Calculated properties

Compound  Space group  System  Method  Remark  Result
PdNi4  I4/mmm  -  r²SCAN  -  aggregate shear-wave velocity VS 3.025 km s⁻¹; θD from the mean sound velocity 446.2 K
AgCdCuSiTe4  I-4  cadmium-site gold, 1 of 5 replaced  HSE06  -  substitution energy E_sub 1.30 eV
GeLa2Ni2Si  P4mm  silicon-site zinc, 1 of 4 replaced  LDA  -  near-Fermi-level density of states (DOS, window half-width ≈ 0.4 eV) 0.784 states/eV per atom
AlC2Mn4Sn(11-20) slab  P-6m2  5.9 Å slab  r²SCAN  not the ground state  magnetic moment 1.40 μB per atom
Ge3SeSnTe3  Pm  neutral selenium antisite on the tellurium site (site 1 of 3), supercell of 32 atoms  r²SCAN  -  average outward movement of the atoms coordinating the defect site -0.107 Å; largest displacement of a host atom 0.150 Å
Pb5SSe5  C2/m  -  HSE06  doubtful: it includes the strain energy of another functional's geometry  E_form -0.40 eV atom⁻¹
InPt2Y  P2_1/m  -  WC  doubtful  near-Fermi-level density of states (DOS, window half-width ≈ 0.2 eV) 0.509 states/eV per atom
LuPPt(11-20) slab  P-6m2  6.1 Å slab  r2SCAN+SOC  -  specific surface energy 1.56 J/m^2
Au2NiSb6  P-31m  neutral xenon in an interstitial position, supercell of 27 atoms  r²SCAN  -  near-Fermi-level density of states (DOS, window half-width ≈ 0.4 eV) 0.417 states/eV per atom
PPdSc  P31m  neutral scandium antisite on the palladium site, 27-atom simulation cell, with respect to the elemental phases  SevenNet-0 (machine-learned potential)  -  formation energy 0.12 eV
Sn2SrTe3(010) slab  C2/m  13.7 Å slab  r²SCAN  -  average nearest-neighbor distance 3.098 Å; vertical distance between the film's topmost and bottommost nuclei 11.85 Å; shortest interatomic contact 3.058 Å
Mg6Cd9Bi2Se13  Cm  middle pair  r²SCAN  doubtful: the reference from which the result counts may be unsound  defect–defect interaction energy (negative if attractive) 0.075 eV
titanium monoxide  P-62m  titanium-site gadolinium (6-fold site), 1 of 18 replaced  vdW-DF2  doubtful: it includes the strain energy of another functional's geometry  substitution energy E_sub 0.41 eV
AgAu3In8  P422  -  PET-OMat-S (machine-learned potential)  -  E_form -0.14 eV atom⁻¹
Al2HfO9Sr3  P-3m1  neutral strontium vacancy (site 1 of 2), supercell of 45 atoms  BEEF-vdW  -  near-Fermi-level density of states (DOS, window half-width ≈ 0.4 eV) 0.698 states/eV per atom
MoRhTi3W  I4/mmm  -  MS2  -  near-Fermi-level density of states (DOS, window half-width ≈ 0.4 eV) 1.002 states/eV per atom